First-principles data

pristine NiAl (110) facet, Cl atom (in C2H6ClSi; bonded to Si, and to Al of the surface) of reacted SiMe2Cl2 (split into C2H6ClSi (on Al and Ni) and Cl (on Al and Ni)), adsorbed at an areal density of 1.08/nm²
functional: r2SCAN on r2SCAN+rVV10 geometries
remark: other products may be lower
Q_Bader of Cl (ground state): -0.81 e
Q_Bader of Cl (final state, incl. core-hole charge): -0.12 e
adsorbate's uptake of Bader electrons in response to core ionisation (overstates the charge transfer): 0.57

OH-terminated α-cristobalite SiO₂(101) bearing 4.9 single Si–OH groups per square nanometer, Cl atom (in Cl2MoO; bonded to Mo) of the adsorbed product of the step O-MoOCl3* + H → O-MoOCl2* + HCl (earlier: MoOCl4 binds at O-H and loses Cl as HCl), adsorbed at an areal density of 0.61/nm²
functional: r2SCAN on r2SCAN+rVV10 geometries
remark: the product may have lower forms
Q_Bader of Cl (ground state): -0.50 e
Q_Bader of Cl (final state, incl. core-hole charge): 0.12 e
adsorbate's uptake of Bader electrons in response to core ionisation (overstates the charge transfer): 0.19

pristine RuAl (110) facet, Cl atom (in Cl3W; bonded to W, and to Ru of the surface) of reacted WCl5 (split into Cl3W (on Al and Ru) and 2 × Cl (on Al and Ru)), adsorbed at an areal density of 1.00/nm²
functional: r2SCAN on r2SCAN+rVV10 geometries
remark: other products may be lower
Q_Bader of Cl (ground state): -0.50 e
Q_Bader of Cl (final state, incl. core-hole charge): -0.02 e
adsorbate's uptake of Bader electrons in response to core ionisation (overstates the charge transfer): 0.74

hydroxylated monoclinic HfO2(-111), with 2.3 terminal OH and 2.3 bridging OH per nm², Cl atom (in Cl5Si2; bonded to Si; Cl-Si 2.04 Å; one of 2 alike) of reacted Si2Cl6 (split into Cl5Si2 (on Hf and O) and Cl (on Hf)), coverage 0.76 per nm²
functional: r2SCAN on r2SCAN+rVV10 geometries
remark: other products may be lower
Q_Bader of Cl (ground state): -0.73 e
Q_Bader of Cl (final state, incl. core-hole charge): 0.01 e
adsorbate's uptake of Bader electrons in response to core ionisation (overstates the charge transfer): 0.16
max–min spread in initial-state Cl 2p3/2 chemical shifts among like atoms: 0.24 eV

sapphire (Al₂O₃), substitutional Cl impurity at the O site adjacent to a substitutional N impurity at the O site, charge +2, atom: Cl with 1 N at 1.80 Å and 3 Al at 2.14 to 2.30 Å, part of the defect
functional: DFT (r2SCAN)
QTAIM atomic charge of Cl in the ground state: -0.43 e

Ir(111), with a quarter layer of O in fcc hollows (2×2), Cl atom (bonded to 2 Ir of the surface) of reacted SiMeCl3 (split into CH3Cl2Si (on Ir and O) and Cl (on Ir)), coverage 0.98 per nm²
functional: r2SCAN on r2SCAN+rVV10 geometries
remark: other products may be lower
Q_Bader of Cl (ground state): -0.35 e
Q_Bader of Cl (final state, incl. core-hole charge): 0.03 e
adsorbate's uptake of Bader electrons in response to core ionisation (overstates the charge transfer): 0.64

bare Mo(110), Cl atom (in Cl3Ta; bonded to Ta, and to 2 Mo of the surface) of reacted TaCl5 (split into Cl3Ta (on Mo) and 2 × Cl (on Mo)), coverage 0.89 per nm²
functional: r2SCAN on r2SCAN+rVV10 geometries
remark: other products may be lower
Q_Bader of Cl (ground state): -0.64 e
Q_Bader of Cl (final state, incl. core-hole charge): -0.11 e
adsorbate's uptake of Bader electrons in response to core ionisation (overstates the charge transfer): 0.67

H_fcc/Ru(0001) at θ_H = 1, Cl atom (bonded to Al; one of 3 alike) of intact adsorbed AlCl3, adsorbed at an areal density of 0.99/nm²
functional: r2SCAN on r2SCAN+rVV10 geometries
Q_Bader of Cl (ground state): -0.78 e
Q_Bader of Cl (final state, incl. core-hole charge): -0.02 e
adsorbate's uptake of Bader electrons in response to core ionisation (overstates the charge transfer): 0.33